Calculations on an O atom (neighbours Ga at 1.85 Å (which has 4 O), Zn at 1.96 Å (4 O), Zn at 2.03 Å (4 O), In at 2.35 Å (6 O)) in amorphous InGaZnO4 (pristine, quenched model 3, 1 eV broadening, energies calibrated against the measured ZnO peak) with r²SCAN with half a core hole (remark: such values missed their lab check; a learned potential made the glass) yield an onset of the O K-edge absorption (where the cross-section reaches 0.25 Mb) of 532.29 eV, a centroid of the O K-edge absorption (over 528 to 548 eV) of 538.73 eV, a peak energy of the O K-edge absorption (1st of 3 peaks) of 534.5 eV, a peak energy of the O K-edge absorption (2nd of 3 peaks) of 537.3 eV and a peak energy of the O K-edge absorption (3rd of 3 peaks) of 546.0 eV.
Calculations on an O atom (neighbours Zn at 1.86 Å (which has 4 O), Zn at 1.89 Å (4 O), In at 2.08 Å (5 O)) in a-In–Ga–Zn–O with cation ratio In:Ga:Zn = 1:1:4 (pristine, quenched model 4, 1 eV broadening, energies calibrated against the measured ZnO peak) with LAK with a full core hole on r²SCAN geometries (remark: such values missed their lab check; a learned potential made the glass) yield an onset of the O K-edge absorption (where the cross-section reaches 0.25 Mb) of 531.46 eV, a centroid of the O K-edge absorption (over 528 to 548 eV) of 538.36 eV, a peak energy of the O K-edge absorption (1st of 3 peaks) of 534.7 eV, a peak energy of the O K-edge absorption (2nd of 3 peaks) of 536.7 eV and a peak energy of the O K-edge absorption (3rd of 3 peaks) of 546.7 eV.
Calculations on an O atom (neighbours Zn at 1.96 Å (which has 4 O), In at 2.02 Å (4 O), In at 2.12 Å (5 O)) in a-In–Ga–Zn–O with cation ratio In:Ga:Zn = 5:1:6 (pristine, quenched model 3, 1 eV broadening, energies calibrated against the measured ZnO peak) with r²SCAN with half a core hole (remark: such values missed their lab check; a learned potential made the glass) yield an onset of the O K-edge absorption (where the cross-section reaches 0.25 Mb) of 530.82 eV, a centroid of the O K-edge absorption (over 528 to 548 eV) of 538.74 eV, a peak energy of the O K-edge absorption (1st of 5 peaks) of 533.0 eV, a peak energy of the O K-edge absorption (2nd of 5 peaks) of 536.0 eV, a peak energy of the O K-edge absorption (3rd of 5 peaks) of 538.3 eV and a peak energy of the O K-edge absorption (4th of 5 peaks) of 541.4 eV.